Calculated properties

When Ho5Tc2O12 in C2/m is calculated with r2SCAN shifted to the HSE06 gap, the refractive index extrapolated to infinite wavelength is 2.52, the ε∞ is 6.35, the RI at 589 nm is 2.06, the birefringence Δn at long wavelengths is 0.815, the optical anisotropy Δn (589 nm) is 0.378 and the energy at which direct absorption first reaches 1 per micrometre is 1.32 eV.

We ran r2SCAN shifted to the HSE06 gap on Na3Ga3GeO8 in R-3m and found that its refractive index extrapolated to infinite wavelength is 1.75, its ε∞ is 3.07, its RI at 589 nm is 1.77, its birefringence Δn at long wavelengths is 0.078, its optical anisotropy Δn (589 nm) is 0.082 and its Abbe coefficient is 52.

We ran r2SCAN shifted to the HSE06 gap on NaLi2LaCl6 in R3 and found that its refractive index extrapolated to infinite wavelength is 1.67, its ε∞ is 2.79, its RI at 589 nm is 1.69, its birefringence Δn at long wavelengths is 0.012, its optical anisotropy Δn (589 nm) is 0.013 and its Abbe coefficient is 49.

When Cu2Mg(PO4)2 in P1 is calculated with r2SCAN shifted to the HSE06 gap, the refractive index extrapolated to infinite wavelength is 1.74, the ε∞ is 3.04, the RI at 589 nm is 1.78, the birefringence Δn at long wavelengths is 0.122, the optical anisotropy Δn (589 nm) is 0.144 and the Abbe coefficient is 28.

We ran r2SCAN+rVV10 shifted to the HSE06 gap on C14H15NO4 in C2/c and found that its refractive index extrapolated to infinite wavelength is 1.76, its ε∞ is 3.09, its RI at 589 nm is 1.80, its birefringence Δn at long wavelengths is 0.345, its optical anisotropy Δn (589 nm) is 0.388 and its Abbe coefficient is 23.

We ran r2SCAN+rVV10 shifted to the HSE06 gap on Sr3Ca5Te8 in R-3m and found that its refractive index extrapolated to infinite wavelength is 2.40, its ε∞ is 5.74, its RI at 589 nm is 2.57, its birefringence Δn at long wavelengths is 0.002, its optical anisotropy Δn (589 nm) is 0.003 and its energy at which direct absorption first reaches 1 per micrometre is 3.28 eV.

When Li2HfSe2S in Immm is calculated with r2SCAN shifted to the HSE06 gap, the refractive index extrapolated to infinite wavelength is 2.72, the ε∞ is 7.40, the RI at 589 nm is 3.29, the birefringence Δn at long wavelengths is 0.346, the optical anisotropy Δn (589 nm) is 1.137 and the energy at which direct absorption first reaches 1 per micrometre is 1.98 eV.

When Gd2W2O7 in I41/a is calculated with r2SCAN+U shifted to the HSE06 gap, the refractive index extrapolated to infinite wavelength is 2.38, the ε∞ is 5.68, the RI at 589 nm is 2.09, the birefringence Δn at long wavelengths is 0.004, the optical anisotropy Δn (589 nm) is 0.100 and the energy at which direct absorption first reaches 1 per micrometre is 1.19 eV.